formula & symmetry & functional & result \\
\hline
Mn$_3$FeV$_2$F$_{12}$ & P2, #3 & r2SCAN+U & compression modulus 92 GPa \\
Cu$_4$ZrO$_4$ & P-1, #2 & r²SCAN & volume 11.0 Å³ per atom \\